Simulation summary

We ran r²SCAN+U on Na2YPuO6 (space group R3) and found that its ⟨q_Bader⟩(Na) is 0.89 e, its ⟨q_Bader⟩(Y) is 2.26 e, its ⟨q_Bader⟩(Pu) is 2.78 e and its ⟨q_Bader⟩(O) is -1.14 e. We ran r2SCAN on orthorhombic ZrPt₄Zn₃ (space group Pmma, no. 51) and found that its ⟨q_Bader⟩(Zr) is 1.86 e, its ⟨q_Bader⟩(Pt) is -0.90 e and its ⟨q_Bader⟩(Zn) is 0.58 e.